First-principles data

* O at the Σ3 (111)[1-10] symmetric tilt grain boundary in fcc Ir, one solute atom per 0.77 nm²: r2SCAN (remark: not checked against measurements) surface segregation energy from a substitutional site in bulk Ir, solute at its most stable site on either fracture surface (negative if bound) -3.73 eV